{"formula": "OH-terminated α-cristobalite SiO2(101), 4.9 single SiOH/nm²", "case": "reaction O-GaEt2* + OH → O-GaEt(OH)* + Et (ligand's substitution by a radical; following O-H* + GaEt3 → O-GaEt2* + C2H6; the grafted Ga is bonded to one O and one OH of the surface), A = 1.63 nm² per surface cell", "xc": "r2SCAN+rVV10", "Ga-O bond length of the newly formed bond in the product [Å]": 1.83}